PBEsol ΔSCF on r2SCAN geometries predicts that a nearest-neighbor Fᵢ–Ba_Hf pair in monoclinic hafnium dioxide (space group P2₁/c) (charge -1, on the O site with 3 Hf at 2.04 to 2.14 Å, atom: Ba with 7 O at 2.41 to 2.70 Å and 1 F at 2.42 Å, part of the defect) (remark: such values missed their lab check, which had only other elements) has a core-level Ba 3d binding-energy shift (relative to Ba on Hf's site at charge -2) of 0.45 eV.